Calculated properties

crystal	space group	theory	calculated VBM–CBM gap [eV]
Zn₂BeCl₆	C2/c, #15	HSE06 hybrid DFT	6.08
Na2LaScTe4	P2/m	HSE06 hybrid DFT	1.68